Simulation summary

Calculations on the strontium titanium tin oxide Sr₂TiSnO₆ [P4/mmm] with HSEsol yield a calculated minimum direct band gap of 3.804 eV.